## SrPdGe3 in I4mm
HSE12s results
density of states within about 0.4 eV of the Fermi energy: 0.287 states/eV per atom

## NbPt6Sn in P4/mmm
HSE06 hybrid DFT results
density of states within about 0.4 eV of the Fermi energy: 0.436 states/eV per atom